First-principles data

HSE06 hybrid DFT predicts that N on O's site next to Sn on Ga's site in InGaZnO4 in P2/m (an ordered alloy) (remark: shallow levels aren't counted) has a minimum stable defect charge q of 0 e.
HSE06 hybrid DFT gives O on C's site next to interstitial N in 4H-SiC in P63mc (remark: O_C–N_i(0) can rearrange into a lower defect; O_C–N_i can rearrange into a lower defect; shallow levels aren't counted) a minimum stable defect charge q of 0 e.